Bi2Si2O7 [C2/m, #12] / BEEF-vdW / average volume per atom 14.5 Å³ per atom
Ti3MoCo2Ge3 [Amm2, #38] / PBEsol / average volume per atom 14.0 Å³ per atom